{"compound": "H_i near the HfO2/GaAs(001) interface with Ga termination", "system": "0.1 Å into the amorphous HfO2 from interface 2, the lower cation-terminated (001) face of GaAs against HfO2, bonded to 1 O at charge +1, bonded to 1 Ga + 1 Hf at charge -1, Fermi level at the VBM of GaAs, against H2 molecules", "method": "r2SCAN meta-GGA", "remark": "one site in one model; the H stays a proton, with its electrons on the stack's own atoms; not checked against measurements", "E_f (q = 0) [eV]": 1.25}
{"compound": "rhombohedral bismuth(III) selenide", "system": "Zn_{Bi}", "method": "HSE06 + a hydrogenic model with r2SCAN's band mass", "remark": "spin-orbit coupling matters here, and is left out; this method missed its lab check", "(0/-) acceptor level above the valence band [eV]": 0.00, "(0/-) acceptor level below the conduction band [eV]": 0.84}
{"compound": "(100) surface of β-ZrF4", "system": "ligand transfer F* + Hhfac → hfac* + HF, which hands hfac to a top Zr atom (originally bonded to 6 F), 1.54 nm² surface cell", "method": "rev-vdW-DF2//r2SCAN+rVV10", "remark": "r2SCAN+rVV10 missed its lab check on barriers; a more strongly bound state lies off this path", "max_(i<j) (E_j − E_i) along the reaction path, including desorption [eV]": 0.66}
{"compound": "bare (001) surface of the monoclinic polymorph of HfO2", "system": "ordered monolayer of the thiol C11H22S (R-SH → RS* + H*, R = undec-10-enyl, H* on a surface anion), coverage 2.53 molecules nm⁻², 2 per surface cell", "method": "optB88-vdW on rev-vdW-DF2 geometries", "remark": "not checked against measurements; the surface may rebuild to a lower form; includes a rearrangement of the surface", "monolayer formation energy per molecule from the uncoated substrate and the vapor (negative values favorable) [eV]": -2.67}
{"compound": "one adsorbed Mo atom on a (0001)-oriented Ti substrate compressed by 3% along both in-plane directions", "method": "transition-state theory on RPBE", "remark": "not checked against measurements; probably depends on the cell's size; functionals disagree on its spin; the clean slab's structure differs between functionals; the prefactor is assumed, and may be tenfold off", "adatom hop rate per path along the easy diffusion direction at 25 °C [s⁻¹]": 1.3e+10, "adatom hop rate per path along the easy diffusion direction at 100 °C [s⁻¹]": 5.7e+10, "adatom hop rate per path along the easy diffusion direction at 250 °C [s⁻¹]": 3.3e+11}
{"compound": "aluminum nitride (AlN)", "space_group": "P6_3mc, hexagonal", "system": "substitutional Na on the Al site at a mixed-type threading dislocation with b = a + c, slip vector 1/3⟨11-23⟩, slip plane (1-100), line sense [0001], minimum-energy core found, single defect in a cell 10.0 Å long along the line", "method": "r2SCAN meta-GGA", "Na nearest-neighbour distance at the dislocation core (q = -2) [angstrom]": 2.29, "Loewdin partial charge of the sodium atom at the dislocation core, for overall defect charge -2 [e]": 0.82, "distance r from the core center, most stable site, charge state -2 [angstrom]": 3.3, "excess Voronoi volume of its most stable site in the clean dislocation core, for charge state -2 [%]": 12.3}
{"compound": "gas-phase protolysis Pt(MeCp)(CH3)2I + HI → Pt(MeCp)(CH3)I2 + CH4", "method": "PW6B95-D3(BJ)//ωB97X-D3(BJ)", "remark": "the same calculation in ωB97M-V missed its lab check on activation energies; a run didn't converge", "enthalpy change at 298 K from the separated reactants to the singlet activated complex of step 1 of 2 [kJ mol⁻¹]": 91.2}
{"compound": "Ni5Al3", "space_group": "Cmmm, orthorhombic", "system": "randomly located aluminum vacancy defects (V_Al), 17% Al-site defects, equivalent to 6.2 in every 100 lattice sites, spins initialized ferromagnetically, lattice vibrations neglected, direction-averaged", "method": "PBEsol + Kubo-Greenwood", "remark": "the extrapolation to zero broadening is over 20% unsure", "spin-resolved residual resistivity for spin aligned with the starting magnetization [μΩ-cm]": 150, "residual resistivity ρ_↓ of the spin channel antiparallel to the initial magnetic moments [μΩ-cm]": 150}
{"compound": "4H-silicon carbide", "space_group": "P6_3mc, hexagonal", "system": "complex formed by a vanadium-for-Si substitution and a C vacancy defect, at the hexagonal C site and the quasi-cubic Si site, total magnetic moment 1 μB (charge +2) and 2 μB (charge +1), metastable state of charge +1", "method": "r2SCAN meta-GGA", "remark": "such energies were too low in their lab check", "vertical emission energy for radiative electron capture at charge state +2 [eV]": 2.10, "vertical absorption energy for exciting a valence band electron to the defect at charge +2 [eV]": 0.51}
{"compound": "aqueous conversion of [Ti(C2O4)3]²⁻ (distorted octahedral, singlet, ligand bound by 6 carboxyl O) to [Ti(C2O4)3(H2O)]²⁻ (capped octahedral, singlet, ligand bound by 6 carboxyl O)", "system": "balanced by liquid water; ligand, in any protonation state: oxalate", "method": "ωB97M-V/SMD//B3LYP-D4 with no outer waters", "remark": "not checked against measurements", "ΔG° at 25 °C [kJ mol⁻¹]": 30.4}
{"compound": "chlorine interstitial close to the amorphous HfO2/amorphous In3GaZn2O8 interface", "system": "on the amorphous In3GaZn2O8 side of interface 2 at 0.3 Å, 1 O + 1 Zn neighbours in the +1 state and 2 Hf + 1 Zn in the -1 state", "method": "r2SCAN meta-GGA", "remark": "one site in one model; the glass itself may hold the carrier; includes a wider rearrangement of the stack; the defect moves or rebonds away from this site; not converged with the cell's size; the same calculation in HSE06 missed its lab check", "E_t − E_v (+1/-1), a-In3GaZn2O8 [eV]": 0.54}
{"compound": "shorted capacitor of wurtzite Al0.67Sc0.33N (0001) on Pt(111) and under Zr-ended ZrN(111)", "system": "8 cation planes thick, ordered alloy with zigzag chains of the rarer cation, fcc Pt and rock-salt ZrN strained to fit the film, abrupt single-domain model", "method": "TASK on r2SCAN+rVV10 geometries", "remark": "not checked against measurements", "up-minus-down polarization difference in n-type SBH, averaged over both electrodes [eV]": -0.59}
{"compound": "aqueous-phase intermediate in Si-Si bond oxidation of cluster Si(OH)3-SiH2SiH3 (silicon model) with H2O2", "system": "3 further explicit waters, etchant at 1 mol/L, multistep oxidation; at this point: adduct", "method": "B3LYP-D4/C-PCM", "Si–Si_LG distance (LG: leaving group) [angstrom]": 2.371}
{"compound": "GaAs (F-43m) with Zr replacing 3.12% of the Ga atoms (6.9×10²⁰ cm⁻³)", "system": "neutral dopants arranged periodically, fixed undoped r2SCAN cell, without spin-orbit interaction", "method": "LAK on r2SCAN geometries", "remark": "not checked against measurements", "band center of the minority-spin Zr d impurity band in the conduction band relative to E_VBM [eV]": 2.24, "minority-spin Zr d conduction-band level bottom above the VBM [eV]": 1.93, "upper band edge of the Zr d level (minority spin) in the CB above the VB edge [eV]": 2.63, "filling fraction of the minority-spin Zr d level resonant with the conduction band [%]": 0.0, "Zr-projected weight of the minority-spin Zr d level within the conduction band [%]": 43}
{"compound": "ordered AlSb0.5As0.5", "space_group": "P-4m2, tetragonal", "system": "Ca_{Al}, chemically ordered alloy, growth conditions giving the lowest formation energy, Δμ(Ca) = -2.25 eV, Δμ(Al) = -0.48 eV with respect to elemental Ca and Al", "method": "r2SCAN+rVV10 with HSE06 band edges", "remark": "not checked against measurements", "energy of formation for net charge -1 with the electron chemical potential at the VBM [eV]": 2.56, "defect formation energy at mid-gap [eV]": 1.89}
{"compound": "interstitial H in amorphous In-W-Zn oxide (In:W:Zn = 3:1:2)", "system": "155-atom sample no. 3, Fermi level at the conduction band minimum, against ½H2", "method": "r2SCAN meta-GGA", "remark": "a learned potential made the glass; the activation energy is too high, to judge by measurements on In-Ga-Zn oxides", "formation energy of the most stable site plus percolation barrier for migration, charge +1 [eV]": 0.32}
{"compound": "CH3CH2I on Rh(111) with 2.5 Me-amd nm⁻² preadsorbed", "system": "1.57 nm² cell, Me-amd: N,N'-dimethylacetamidinate", "method": "r2SCAN+rVV10//rev-vdW-DF2", "remark": "the same calculation in rev-vdW-DF2 missed its lab check on clean surfaces; the slab's lower magnetic state isn't used; the clean surface's cell may differ in width", "change in adsorption energy relative to the clean surface (positive = weaker binding) [eV]": 0.32}
{"compound": "amorphous InGaZnO_x (In/Ga/Zn molar ratio 1/3/2)", "system": "In atom (neighbours O at 2.10, 2.11, 2.11, 2.15 and 2.21 Å; nearest metal Ga at 3.04 Å; 4.73 Å from the defect) at an O vacancy holding one H (charge 0; as H on metal; the missing O was bonded to 1 In and 2 Ga; nearest metals Ga at 1.7 Å, In at 2.2 Å, Ga at 2.8 Å, Ga at 2.8 Å and Ga at 3.3 Å)", "method": "HSE06 on r2SCAN geometries", "remark": "not checked against measurements; a learned potential made the glass; this method's Ga and In couplings were 30 to 70% too small in two measured radicals; the isotropic part lacks core polarization; this form is never the stable one in HSE06", "isotropic hyperfine parameter a for In-115 [MHz]": 64.8, "smallest-magnitude principal value of the ¹¹⁵In hyperfine tensor [MHz]": 63.4, "principal value of A(¹¹⁵In) with the second-largest magnitude [MHz]": 63.8, "largest-magnitude principal value of the ¹¹⁵In hyperfine tensor [MHz]": 67.2}
{"compound": "rhodium silicide (RhSi)", "space_group": "Pnma, orthorhombic", "system": "K_{Si}", "method": "r2SCAN meta-GGA", "net Bader charge of potassium [e]": 0.57, "μ(K) [μB]": 0, "defect relaxation volume [Å3]": 14.2, "nearest K–Rh separation [angstrom]": 2.53, "nearest K–Si separation [angstrom]": 2.94}
{"compound": "bare Pt(111) substrate", "system": "ordered monolayer of the phosphonic acid C12H27O3P (R-PO(OH)2 → RPO3H* + ½ H2, R = dodecyl), coverage 4.28 molecules nm⁻², 2 per surface cell", "method": "r2SCAN+rVV10 on rev-vdW-DF2 geometries", "remark": "this kind of calculation missed its lab check; such changes were mostly too negative", "overlayer-induced change in work function ΔW [eV]": -2.14}
{"compound": "ditungsten nitride (W2N)", "space_group": "I4_1/amd, tetragonal", "system": "unsupported 1.13-nm-thick nanosheet with (101) faces, made, 18 atomic layers thick, W termination on both surfaces, each cut 0.94 Å above the underlying N/W plane", "method": "r2SCAN meta-GGA", "remark": "magnetic here, unlike the bulk, perhaps spuriously; functionals differ widely on its moments", "Fermi-level DOS per atom [states/(eV atom)]": 0.448}
{"compound": "amorphous InGaZnO_x (In/Ga/Zn molar ratio 10/1/1)", "system": "O atom (bonded to 3 In; to 4 In without the defect; 2.51 Å from the defect) at an O vacancy holding two H (charge +2; as one H on metal and a hydroxyl; the missing O was bonded to 2 In and 1 Ga; nearest metals Ga at 1.8 Å, In at 2.0 Å, In at 2.3 Å, In at 3.2 Å and In at 3.5 Å)", "method": "HSE06 on r2SCAN geometries", "remark": "such values missed their lab check; a learned potential made the glass", "NQCC C_Q for ¹⁷O [MHz]": 5.64}
{"compound": "non-crystalline In-Zn oxide of metal composition In:Zn = 1:3", "system": "Zn atom (bonded to 4 O; 3.82 Å from the defect) at interstitial H (charge +1; as a hydroxyl; nearest metals Zn at 2.4 Å, Zn at 2.5 Å, In at 2.6 Å, In at 2.9 Å and Zn at 2.9 Å)", "method": "r2SCAN meta-GGA", "remark": "not checked against measurements; a learned potential made the glass; includes a lasting rearrangement of the glass; without the cell's charged background, about 0.2 eV higher per unit of positive charge; with the core hole its sign may differ", "initial-state contribution to the Zn 1s binding energy shift from the average over Zn atoms in the defect-free film [eV]": -0.12, "defect-induced initial-state shift in the Zn 1s binding energy of the same atom [eV]": 0.20}
{"compound": "titanium diboride (TiB2)", "space_group": "P6/mmm, hexagonal", "system": "migration of the Re interstitial", "method": "PBEsol on r2SCAN geometries", "remark": "not checked against measurements", "migration barrier within the (001) plane [eV]": 0.61, "migration barrier in all three dimensions [eV]": 1.45, "energy of the true interstitial relative to the lowest-energy configuration, in which it occupies a host site [eV]": 0.14, "migration barrier for purely interstitial diffusion, without occupying a host lattice site [eV]": 0.47}